[harmonic transition-state theory on r2SCAN+rVV10//rev-vdW-DF2] the reaction Ru(C6H6)(tmm)* → Ru(cyclo[CCHCHCHCHCH])(tmm)* + H* on Ru(0001) precovered with 10.1 O per nm², 1.59 nm² cell, tmm: trimethylenemethane (remark: the same calculation in rev-vdW-DF2 missed its lab check on clean surfaces' barriers; any barrier to entering the layer is left out; may be too fast, as any rise to the separated fragments isn't counted): log10 of the reactive sticking probability at 300 °C, assuming no blocking by the layer = -0.5
[harmonic transition-state theory on optB88-vdW//rev-vdW-DF2] the reaction N2H4* → 2 NH2* on Mo(321) precovered with 2.4 (Cp) per nm², 1.67 nm² cell (remark: the same calculation in rev-vdW-DF2 missed its lab check on clean surfaces' barriers; the layer has a lower arrangement that the search missed; any barrier to entering the layer is left out): log10 of the reactive sticking probability at 300 °C, assuming no blocking by the layer = 0.0